First-principles data

Calculations on titanium tin oxide (TiSn6O8) [I-4] with r2SCAN yield an electronic permittivity by r2SCAN of 5.40. With HSE06+D3, we obtain for cadmium aluminum telluride (Cd4Al6Te13) [I-43m] a volume of 36.0 Å³ per atom. With r2SCAN+rVV10, we obtain for LaInTe [P4/nmm] a bulk modulus of 51 GPa. Calculations on the (0001) surface plane of Li-Pd-In compound Li2Pd2In [R-3m] with RPBE (remark: on (0001), C next to Pd, O to In, Li and Pd) yield an energy of CO2's fragments side by side in RPBE of -0.21 eV. Calculations on the Ta-Ni-Pd compound Ta5Ni13Pd2 [I4/mmm] with r2SCAN yield a surface energy of the lowest termination of the easiest face of 1.80 J/m² and a work function of the lowest termination of the easiest face of 4.41 eV. Calculations on strontium cadmium iridium oxide (Sr5CdIr4O18) [C2] with HSE06 yield a computed least direct gap of 2.24 eV. Calculations on low-temperature Li3AsO4(1 1 0) surface with r2SCAN+rVV10 yield a surface energy of 0.67 J/m². With an optimally tuned hybrid with spin-orbit coupling, we obtain for In8SeS5Cl6 [Cm] a computed band gap of 2.03 eV. With r2SCAN, we obtain for the Zr-In compound Zr5In4 [P4/mmm] a volume of 22.2 Å³ per atom. Calculations on Ag3LuSb2S6 [R3] with r2SCAN+rVV10 yield a volume of 25.7 Å³ per atom. With HSE06, we obtain for Ca4Ga4Al2O12(O2) [Cm] a volume of 15.4 Å³ per atom. With r2SCAN, we obtain for the (11-1) surface of Bi2BeTa2O9 [Cc] a surface energy of 0.97 J/m². Calculations on Y3Si2 [P4/mbm] with r2SCAN (remark: the magnetic order is undecided) yield a net magnetic moment of 0.14 μB per atom. With r2SCAN, we obtain for ThPd3 [P63/mmc] a shear modulus of 42 GPa and a Young's modulus of 115 GPa. With r2SCAN, we obtain for the Ti-In-Ga compound Ti6InGa [Pmma] a largest atomic moment of 0.85 μB, a magnetisation of 0.00 T, a size of the spin polarisation at Fermi level of 0.00 % and a lead of parallel spins over the best other order of -20.6 meV per magnetic atom. With r2SCAN, we obtain for silver tungsten oxide (AgWO4) [P-1] a density of 7.70 g/cm³, an energy above competing phases of 28 meV/atom and a cohesive energy of 5.27 eV/atom. With HSE06, we obtain for magnesium iron oxide (Mg3FeO4) [Pm-3m] a formation energy of -2.47 eV per atom. With HSE06, as a correction to r2SCAN+rVV10, we obtain for the (0 0 1) surface plane of titanium tin molybdenum oxide (TiSnMoO7) [P2_1/m] an ionisation energy by HSE06 of 9.74 eV and an electron affinity by HSE06 of 6.53 eV. Calculations on CrB-type AlZr(1 3 0) surface [Cmcm] with r2SCAN yield a work function of 4.09 eV. With r2SCAN, we obtain for the (01-18) surface plane of lead technetium oxide (PbTcO3) [R-3c] (on: cation) an adsorption energy of CO on a metal or metalloid ion of -1.25 eV. With r2SCAN+rVV10, we obtain for barium tantalum molybdenum arsenide (BaTa18Mo16As4) [P4/mmm] an energy above competing phases of 23 meV/atom and a states at Fermi level of 0.45 per eV per atom. Calculations on Cu2MgHfO4 [P2/m] with r2SCAN yield a shear modulus of 49 GPa and a Young's modulus of 132 GPa. With r2SCANh, we obtain for Al26ZnAs26Te [F-43m] a density of 3.80 g/cm³. Calculations on RbHf4B2BiSe2 [P6_3/mmc] with r2SCAN+rVV10 yield a volume of 20.2 Å³ per atom.